[RPBE] Cu grain boundary diffusion along the Σ9 (221)[1-10] symmetric tilt boundary in fcc Ir (remark: the same calculation in r2SCAN missed its lab check): energy of the segregated solute minus that at its most stable site in bulk Ir = -0.20 eV